First-principles data

Calculations on the initial uptake of (cyclopentadienyl)tris(dimethylamido)hafnium after the inhibitor bis(dimethylamino)dimethylsilane (100 Pa; a layer with a one-molecule gap in each cell wherever it stays) on bare Cu(111) as against amorphous SiO<sub>2</sub> with 4.1 × 10¹⁴ OH/cm² (p<sub>precursor</sub> = 10 Pa) with transition-state theory on optB88-vdW//r2SCAN+rVV10 (no better than guessing on published processes) (remark: r2SCAN+rVV10 missed its lab check on sticking probabilities; first steps on ideal surfaces, not a film's selectivity; one patch of a glass that a learned potential made; the slab has a lower form; this approach missed its lab check on selectivity; uptake on Cu(111) may be too high; uptake on SiO2 may be too high) yield an orders of magnitude by which uptake on Cu(111) is faster than on SiO<sub>2</sub> at 150 °C of -0.1, an orders of magnitude by which uptake on Cu(111) is faster than on SiO<sub>2</sub> at 250 °C of -0.8 and an orders of magnitude by which uptake on Cu(111) is faster than on SiO<sub>2</sub> at 350 °C of -1.5.